Computed values

[DFT-r2SCAN] Sc4Pd5Ag (P4/mmm), (110) surface, 7.0 Å film: specific surface energy = 1.27 J m⁻²